Li2VSe2 (P-4m2) (P-4m2 order with 33% unlike pairs) was studied in r²SCAN (remark: doubtful: it includes the strain energy of another functional's geometry), where its energy measured from that of the P$\bar{4}$m2 ordering with an unlike-pair fraction of 67% equals 48.37 meV atom⁻¹.
Within SevenNet-0 (machine-learned potential), Li2NbSe2 (P-4m2) (P-4m2 order with 100% unlike pairs) (remark: doubtful: it relaxed to a cell whose proportions differ from the given one's by over 8%) is found to have an energy measured from that of the P$\bar{4}$m2 ordering with an unlike-pair fraction of 67% of 12.87 meV atom⁻¹.